r²SCAN predicts that Ir$_7$Zn in Fm$\bar{3}$m has an incompressibility of 339 GPa.